DFT results

According to r²SCAN, LiBa3RuIrO9 [P63mc] has an electron band mass of 2.40 m_0. At the r²SCAN level, rhombohedral Rb2CaP2O6 [No. 166] shows an electron band mass of 0.56 m_0. At the r2SCAN+U level, rhombohedral Sr3LuCrO6 [No. 167] shows an electron band mass of 2.30 m_0. According to r2SCAN+rVV10, monoclinic Ba2Cu2S3 [No. 12] has an electron band mass of 0.44 m_0. According to r2SCAN+U, cubic Mn15O20Br6 [No. 225] has an electron band mass of 7.50 m_0. According to r²SCAN, cubic LiAl5S8 [No. 216] has an electron band mass of 0.42 m_0. At the r2SCAN+rVV10 level, orthorhombic RhF4 [No. 65] shows an electron band mass of 33.00 m_0. According to r2SCAN+rVV10, C14H14MoO6 [P-1] has an electron band mass of 22.00 m_0. At the r2SCAN+rVV10 level, Tl4GeSiSe6 [P1] shows an electron band mass of 0.56 m_0. According to r2SCAN+rVV10, orthorhombic YScS2Br2 [No. 25] has an electron band mass of 1.70 m_0. According to r2SCAN+U, rhombohedral K2NiP2O6 [No. 166] has an electron band mass of 34.00 m_0. At the r²SCAN level, trigonal SrYb(OH)2Br2 [No. 156] shows an electron band mass of 0.40 m_0. According to r²SCAN, tetragonal LaYCu2O2Te2 [No. 99] has an electron band mass of 1.10 m_0. At the r²SCAN level, NaBN2H6 [P21/c] shows an electron band mass of 1.40 m_0. At the r²SCAN level, triclinic AgCd2ZnF8 [No. 2] shows an electron band mass of 31.00 m_0. At the r2SCAN+rVV10 level, triclinic SbI3Cl8 [No. 2] shows an electron band mass of 2.90 m_0. At the r2SCAN+U+rVV10 level, LiTl2VCl5 [Cmc21] shows an electron band mass of 0.69 m_0. At the r2SCAN+rVV10 level, tetragonal Ca4PbPo5 [No. 139] shows an electron band mass of 0.15 m_0. According to r²SCAN, monoclinic Sm2DyErN4 [No. 10] has an electron band mass of 0.17 m_0. At the r2SCAN+rVV10 level, triclinic C26H34Br4Ru2 [No. 2] shows an electron band mass of 4.40 m_0. At the r2SCAN+rVV10 level, CaPaUS6 [P-31c] shows an electron band mass of 12.00 m_0. At the r2SCAN+rVV10 level, monoclinic LaInSn2Br8 [No. 10] shows an electron band mass of 0.88 m_0. At the r²SCAN level, monoclinic Na2Cu2PaSe4 [No. 12] shows an electron band mass of 2.60 m_0. According to r²SCAN, triclinic Rb2Mo2O7 [No. 2] has an electron band mass of 8.70 m_0. According to r2SCAN+rVV10, trigonal KLiIrCl6 [No. 163] has an electron band mass of 13.00 m_0. At the r2SCAN+rVV10 level, cubic Rb4CaCd3Cl12 [No. 229] shows an electron band mass of 0.38 m_0. According to r2SCAN+U, Cs2UBr6Cl [R-3] has an electron band mass of 6.40 m_0. According to r2SCAN+rVV10, monoclinic C10H6Cd2O10 [No. 15] has an electron band mass of 3.70 m_0. At the r²SCAN level, LiIn5O8 [F-43m] shows an electron band mass of 0.23 m_0. According to r2SCAN+rVV10, monoclinic BaAgBiS3 [No. 11] has an electron band mass of 0.42 m_0. At the r2SCAN+rVV10 level, triclinic C8H10N2OS [No. 2] shows an electron band mass of 2.80 m_0. At the r2SCAN+U level, orthorhombic Fe2OCl2 [No. 70] shows an electron band mass of 1.90 m_0.